With r2SCAN, we obtain for the magnesium titanium nitride MgTi₄N₅ in Immm a density of 4.99 g/cm³, an energy above competing phases of 7 meV/atom, a cohesive energy of 6.24 eV/atom and a states at Fermi level of 0.30 per eV per atom.